Calculated properties

- pristine Ir(111), C atom (in C2H6Ga; bonded to 3 H and Ga; one of 2 alike) of the adsorbed product of the step GaMe3 → GaMe2* + Me*, coverage 0.98 per nm²: r2SCAN on r2SCAN+rVV10 geometries (remark: the product may have lower forms) ground-state q_Bader(C) -0.41 e, final-state Bader charge of C, including the core-hole charge -1.22 e, gain in QTAIM electron population of the adsorbate due to the core hole (exaggerates the charge transfer) 0.55
- amorphous HfO2 with 6.7 OH per nm², C atom (in C3H9Si; bonded to 3 H and Si; one of 3 alike) of the adsorbed product of the step O-H* + SiMe3(NMe2) → O-SiMe3* + HNMe2, coverage 0.84 per nm²: r2SCAN on r2SCAN+rVV10 geometries (remark: one small patch, and a learned potential made the glass; the product may have lower forms) ground-state q_Bader(C) -0.74 e, final-state Bader charge of C, including the core-hole charge -1.38 e, gain in QTAIM electron population of the adsorbate due to the core hole (exaggerates the charge transfer) 0.09, spread of the C 1s initial-state shifts across like atoms (highest minus lowest) 0.29 eV